Computed values

At the r2SCAN+rVV10 level, a 6-atom Bi cluster on Mo(110), with half a layer of O in threefold hollows (2×1) (unreacted with the surface) (remark: this method missed its lab check; a larger cell may hold a lower, longer shape; the flat form isn't level) shows a relative energy of the upright or heaped isomer with respect to the flat-lying isomer of 0.47 eV.

At the r2SCAN+rVV10 level, Mn_5/TaC(100) (clean surface) (unreacted with the surface) (remark: this method missed its lab check) shows a relative energy of the upright or heaped isomer with respect to the flat-lying isomer of -0.04 eV.

According to r2SCAN+rVV10, a 5-atom Re cluster on bare TiC(100) (unreacted with the surface) (remark: this method missed its lab check) has a relative energy of the upright or heaped isomer with respect to the flat-lying isomer of -0.03 eV.

At the r2SCAN+rVV10 level, a 6-atom iron nucleus on the surface of monolayer WS2 (unreacted with the surface) (remark: this method missed its lab check; the flat form isn't level) shows a relative energy of the upright or heaped isomer with respect to the flat-lying isomer of -1.63 eV.

At the r2SCAN+rVV10 level, Bi_4/ZrN(100) (clean surface) (unreacted with the surface) (remark: this method missed its lab check; the program warned about an electronic state) shows a relative energy of the upright or heaped isomer with respect to the flat-lying isomer of 0.55 eV.

At the DFT (PBEsol) level, SiO2(101)-supported Sb_3 (α-cristobalite phase, 2.4 –OSiMe3 and 2.4 –OH per nm² of surface) (unreacted with the surface) (remark: the same calculation in r2SCAN+rVV10 missed its lab check; may include a change of the surface itself; an atom lies within the surface; the flat form isn't level) shows a relative energy of the upright or heaped isomer with respect to the flat-lying isomer of 0.02 eV.

At the r2SCAN+rVV10 level, Fe cluster with 6 atoms on Cu(111) (unreacted with the surface) (remark: this method missed its lab check) shows a relative energy of the upright or heaped isomer with respect to the flat-lying isomer of -0.11 eV.

At the DFT (PBEsol) level, Sb_6 on bare wz-ZnO(10-10) (unreacted with the surface) (remark: the same calculation in r2SCAN+rVV10 missed its lab check; a larger cell may hold a lower, longer shape; the flat form isn't level) shows a relative energy of the upright or heaped isomer with respect to the flat-lying isomer of -0.03 eV.

According to r2SCAN+rVV10, a 3-atom Re cluster on a free monolayer of MoS2, with one top S in 16 missing (unreacted with the surface) (remark: this method missed its lab check; rests on an intact structure that is metastable against reacting with the surface; the flat form isn't level) has a relative energy of the upright or heaped isomer with respect to the flat-lying isomer of 0.30 eV.

According to HSE06+D3(BJ)//r2SCAN+rVV10, a 4-atom Mg cluster on bare β-Si3N4(0001) (unreacted with the surface) (remark: the same calculation in r2SCAN+rVV10 missed its lab check; an atom lies within the surface; the surface is metastable, as it has a lower form) has a relative energy of the upright or heaped isomer with respect to the flat-lying isomer of 1.75 eV.

At the DFT (PBEsol) level, Bi_4/1T-PtSe2 (monolayer) (unreacted with the surface) (remark: the same calculation in r2SCAN+rVV10 missed its lab check) shows a relative energy of the upright or heaped isomer with respect to the flat-lying isomer of -1.22 eV.

According to rev-vdW-DF2, a 4-atom Sn cluster adsorbed on Si(111) whose top Si atoms each carry one CH3 (unreacted with the surface) (remark: the same calculation in r2SCAN+rVV10 missed its lab check) has a relative energy of the upright or heaped isomer with respect to the flat-lying isomer of 0.19 eV.

According to DFT (PBEsol), a 4-atom Au cluster on TiN(111) terminated by a complete F layer at the positions of the next N layer (unreacted with the surface) (remark: the same calculation in r2SCAN+rVV10 missed its lab check; a larger cell may hold a lower, longer shape; rests on an intact structure that is metastable against reacting with the surface; an idealized termination) has a relative energy of the upright or heaped isomer with respect to the flat-lying isomer of -0.08 eV.

According to rev-vdW-DF2, Zn_6/1T-SnS2 (monolayer) (unreacted with the surface) (remark: the same calculation in r2SCAN+rVV10 missed its lab check; the flat form isn't level) has a relative energy of the upright or heaped isomer with respect to the flat-lying isomer of -0.01 eV.

At the HSE06+D3(BJ)//r2SCAN+rVV10 level, the m-ZrO2(-111)-supported W_6 cluster (bare support) (unreacted with the surface) (remark: the same calculation in r2SCAN+rVV10 missed its lab check; rests on an intact structure that is metastable against reacting with the surface) shows a relative energy of the upright or heaped isomer with respect to the flat-lying isomer of -1.01 eV.

At the DFT (PBEsol) level, Re_6/GaN(10-10) (clean surface) (unreacted with the surface) (remark: the same calculation in r2SCAN+rVV10 missed its lab check; a larger cell may hold a lower, longer shape; rests on an intact structure that is metastable against reacting with the surface; the flat form isn't level) shows a relative energy of the upright or heaped isomer with respect to the flat-lying isomer of 0.38 eV.

At the RPBE level, In_2/WC(0001)-W (clean surface, W-terminated) (unreacted with the surface) (remark: the same calculation in r2SCAN+rVV10 missed its lab check) shows a relative energy of the upright or heaped isomer with respect to the flat-lying isomer of 1.18 eV.

According to DFT (PBEsol), Pt_3/RuO2(110) (clean surface) (unreacted with the surface) (remark: the same calculation in r2SCAN+rVV10 missed its lab check; the slab's magnetism may be an artefact) has a relative energy of the upright or heaped isomer with respect to the flat-lying isomer of 0.33 eV.

At the rev-vdW-DF2 level, a 6-atom nickel cluster on the bare (110) surface of rutile TiO2 (unreacted with the surface) (remark: the same calculation in r2SCAN+rVV10 missed its lab check; depends on the slab's thickness) shows a relative energy of the upright or heaped isomer with respect to the flat-lying isomer of -0.37 eV.

At the DFT (PBEsol) level, an adsorbed 3-atom Au cluster on hydroxylated monoclinic-phase HfO2(-111) carrying 2.3 terminal and 2.3 bridging OH per nm² (unreacted with the surface) (remark: the same calculation in r2SCAN+rVV10 missed its lab check) shows a relative energy of the upright or heaped isomer with respect to the flat-lying isomer of 0.41 eV.

According to HSE06+D3(BJ)//r2SCAN+rVV10, a 2-atom Ta cluster on monolayer MoTe2 (unreacted with the surface) (remark: the same calculation in r2SCAN+rVV10 missed its lab check; the heaped form may be barely stable, or a saddle) has a relative energy of the upright or heaped isomer with respect to the flat-lying isomer of 1.44 eV.

According to r2SCAN+rVV10, Fe cluster with 6 atoms on Ti(0001) (unreacted with the surface) (remark: this method missed its lab check; a larger cell may hold a lower, longer shape; the slab's magnetism may be an artefact; its magnetic state differs between methods) has a relative energy of the upright or heaped isomer with respect to the flat-lying isomer of 0.28 eV.

According to RPBE, Pd cluster with 5 atoms on Ir(111) (unreacted with the surface) (remark: the same calculation in r2SCAN+rVV10 missed its lab check) has a relative energy of the upright or heaped isomer with respect to the flat-lying isomer of 0.95 eV.

According to r2SCAN+rVV10, a 3-atom Fe cluster on monolayer h-BN (unreacted with the surface) (remark: this method missed its lab check) has a relative energy of the upright or heaped isomer with respect to the flat-lying isomer of 0.16 eV.